Computed values

Within HSE06+D3(BJ), a Se vacancy with added H near the interface of amorphous HfO2 on monolayer WSe2 (distance to interface 1 = 1.6 Å, in 1L-WSe2) (remark: one site in one model; the passivant doesn't stay bonded at the defect; its depth differs with its charge; this method missed its lab check) is found to have an E(+1/0) − Ev, 1L-WSe2 of 0.59 eV.
Within RPBE//rev-vdW-DF2, the reaction CH3C(O)CHCHCHCH* → CH2C(O)CHCHCHCH* + H* on Ir(211) (remark: not checked against measurements) is found to have a reaction energy with each species adsorbed separately of -0.39 eV.
An In atom (bonded to 5 O; to 6 O without the defect; 2.30 Å from the defect) at an O vacancy (charge +2; the missing O was bonded to 4 In; nearest metals In at 2.3 Å, In at 2.3 Å, In at 2.5 Å, In at 3.0 Å and In at 3.2 Å) in amorphous oxide of In and Ga in the atomic ratio 3:1 was studied in DFT-r2SCAN (remark: not checked against measurements; a learned potential made the glass; includes a lasting rearrangement of the glass; without the cell's charged background, about 0.2 eV higher per unit of positive charge; with the core hole its sign may differ), where its ΔEB(In 1s, initial state) with respect to the pristine-film In average equals 0.32 eV and its initial-state chemical shift of the In 1s XPS binding energy from the same atom's defect-free value equals 0.29 eV.
Within r²SCAN+rVV10//rev-vdW-DF2, the reaction SiCl2SiCl3* → SiCl3* + SiCl2* on Si-terminated hexagonal MoSi2(10-11) (remark: the same calculation in rev-vdW-DF2 missed its lab check) is found to have an Ea from the adsorbed reactant of 0.40 eV.
Within r²SCAN+rVV10//rev-vdW-DF2, the reaction 2 Ni(tmeda)Cl2(g) + SiHCl3(g) + 3 H2(g) → Ni2Si(s) + 2 tmeda(g) + 7 HCl(g) (tmeda: tetramethylethylenediamine) (remark: this method missed its lab check, putting depositions too far uphill) is found to have a reaction energy (electronic) of 3.57 eV, a Gibbs reaction energy at 200 °C, all gases at 1 bar each of 0.90 eV, a Gibbs reaction energy at 300 °C, all gases at 1 bar each of 0.39 eV and a Gibbs reaction energy at 400 °C, all gases at 1 bar each of -0.12 eV.
A surface Ru atom (bonded to 9 Ru, and to Cl of the adsorbate; 1.2 Å below the adsorbate-free surface's top heavy atom) beside intact adsorbed SiMe2Cl2 on (2×2)-O/Ru(0001) (0.25 ML, hcp hollow) (coverage 0.99 × 10¹⁴ cm⁻²) was studied in PBEsol ΔSCF on r²SCAN+rVV10 geometries (remark: its lab check passed, but had no case like this; at best metastable, as a reacted form is lower), where its Ru 3d5/2 binding energy (referenced to the Fermi level, calibrated to one measured line) equals 279.66 eV and its Ru 3d5/2 CLS relative to the substrate component equals -0.34 eV.
the gas-phase ion-pair formation e⁻ + ZnHPh → ZnH⁺ + Ph⁻ + e⁻ was studied in PBE0-D3(BJ)//ωB97X-D3(BJ) (remark: not checked against measurements), where its 0 K thermochemical threshold energy equals 10.38 eV.
An O atom (bonded to 1 In, 1 Ga and 1 Zn at 1.81 to 2.05 Å) in a-InGaZnO4 (cooling rate 3 K/ps) (sample 3, generated by quenching, no defect introduced) was studied in r²SCAN with semicore states (remark: such values missed their lab check; a learned potential made the glass), where its C_Q(¹⁷O) equals 5.67 MHz.
Within r²SCAN-D4//ωB97X-D3(BJ), the gas-phase dissociative electron attachment e⁻ + EtCOOH → CH3CH2CO + OH⁻ (parent molecule: propionic acid) (remark: not checked against measurements) is found to have a 0 K thermochemical threshold energy of 2.92 eV.
The band of the N-H stretch of NH bonded to Hf and Si (one mode per cell) at the reacting site after the step N-H* + HfCl4 → N-HfCl3* + HCl on α-cristobalite SiO2(101) surface with 4.9 NH2/nm² (in-plane cell area of 1.6 nm²) was studied in DFT-PBEsol (remark: such values missed their lab check in r2SCAN+rVV10; one of several forms of this termination; the product may have lower forms), where its harmonic normal-mode frequency equals 3325 1/cm.
Within DFT-r2SCAN, Zr at the Σ7 (321)[-111] symmetric tilt grain boundary in bcc Mo (one solute atom per 0.93 nm²) (remark: only its sign was checked against measurements) is found to have a ΔW_sep per solute atom (Rice-Wang), solute at the most stable site of either fracture surface, negative for embrittlement of -0.09 eV and an areal change in separation energy caused by the solute, for the most favorable site on either fracture surface of -0.02 J m-2.
Within r²SCAN+rVV10//rev-vdW-DF2, TaF5(g) + 5 AlI3(g) → Ta(s) + 5 AlFI2(g) + (5/2) I2(g) (remark: this method missed its lab check, putting depositions too far uphill) is found to have a reaction energy (electronic) of 4.30 eV, a Gibbs reaction energy at 200 °C, all gases at 1 bar each of 3.17 eV, a Gibbs reaction energy at 300 °C, all gases at 1 bar each of 2.95 eV and a Gibbs reaction energy at 400 °C, all gases at 1 bar each of 2.72 eV.